Al_5 cluster on the clean TiN(100) surface, no chemical reaction with the support | r2SCAN+rVV10 (remark: this method missed its lab check; a larger cell may hold a lower, longer shape) | energy of the heaped or upright form less the flat-lying form 0.37 eV
Bi_4 on clean α-Al2O3(0001), no chemical reaction with the support | DFT-PBEsol (remark: the same calculation in r2SCAN+rVV10 missed its lab check; the flat form isn't level) | energy of the heaped or upright form less the flat-lying form -0.67 eV
supported Ti_4 cluster on a single layer of MoS2, no chemical reaction with the support | rev-vdW-DF2 (remark: the same calculation in r2SCAN+rVV10 missed its lab check; rests on an intact structure that is metastable against reacting with the surface) | energy of the heaped or upright form less the flat-lying form 0.19 eV
Ti_6 cluster on the clean GaN(10-10) surface, no chemical reaction with the support | HSE06+D3(BJ)//r2SCAN+rVV10 (remark: the same calculation in r2SCAN+rVV10 missed its lab check; a larger cell may hold a lower, longer shape; rests on an intact structure that is metastable against reacting with the surface) | energy of the heaped or upright form less the flat-lying form -0.47 eV
supported Fe_6 cluster on a single layer of WSe2, no chemical reaction with the support | DFT-PBEsol (remark: the same calculation in r2SCAN+rVV10 missed its lab check; a much lower form may have been missed) | energy of the heaped or upright form less the flat-lying form -2.20 eV
adsorbed Co cluster of size n = 6 on Co(0001), no chemical reaction with the support | r2SCAN+rVV10 (remark: this method missed its lab check; a larger cell may hold a lower, longer shape) | energy of the heaped or upright form less the flat-lying form 1.08 eV
Mo_5 cluster on the clean NiAl(110) surface, no chemical reaction with the support | RPBE (remark: the same calculation in r2SCAN+rVV10 missed its lab check) | energy of the heaped or upright form less the flat-lying form -0.10 eV
6-atom Ni cluster on α-cristobalite SiO2(101) at 4.9 F nm⁻², no chemical reaction with the support | DFT-PBEsol (remark: the same calculation in r2SCAN+rVV10 missed its lab check; rests on an intact structure that is metastable against reacting with the surface; the flat form isn't level) | energy of the heaped or upright form less the flat-lying form -1.87 eV
a 5-atom Cu cluster on bare wurtzite ZnO(10-10), unreacted with the surface | DFT-PBEsol (remark: the same calculation in r2SCAN+rVV10 missed its lab check) | energy of the heaped or upright form less the flat-lying form 0.29 eV
a 2-atom Ir cluster on Ru(0001), unreacted with the surface | r2SCAN+rVV10 (remark: this method missed its lab check) | energy of the heaped or upright form less the flat-lying form 2.91 eV
Al_6 cluster on the clean ZrN(100) surface, no chemical reaction with the support | RPBE (remark: the same calculation in r2SCAN+rVV10 missed its lab check) | energy of the heaped or upright form less the flat-lying form 0.35 eV
4-atom nickel nucleus on the clean monoclinic HfO2(-111) surface, no chemical reaction with the support | rev-vdW-DF2 (remark: the same calculation in r2SCAN+rVV10 missed its lab check) | energy of the heaped or upright form less the flat-lying form -0.38 eV
cluster of 6 Ru atoms on Cu(100), no chemical reaction with the support | DFT-PBEsol (remark: the same calculation in r2SCAN+rVV10 missed its lab check) | energy of the heaped or upright form less the flat-lying form 0.74 eV
In_6 cluster on Si(111):H with each top-layer Si atom bonded to one H, no chemical reaction with the support | rev-vdW-DF2 (remark: the same calculation in r2SCAN+rVV10 missed its lab check; a larger cell may hold a lower, longer shape; the flat form may be barely stable, or a saddle) | energy of the heaped or upright form less the flat-lying form -0.57 eV
cluster of 6 Al atoms on Ti(0001), no chemical reaction with the support | RPBE (remark: the same calculation in r2SCAN+rVV10 missed its lab check; a larger cell may hold a lower, longer shape; rests on an intact structure that is metastable against reacting with the surface; the slab's magnetism may be an artefact) | energy of the heaped or upright form less the flat-lying form 0.48 eV
Ni_6 adsorbed on pristine β-Si3N4(0001), no chemical reaction with the support | HSE06+D3(BJ)//r2SCAN+rVV10 (remark: the same calculation in r2SCAN+rVV10 missed its lab check; the program warned about an electronic state; the surface is metastable, as it has a lower form) | energy of the heaped or upright form less the flat-lying form 0.84 eV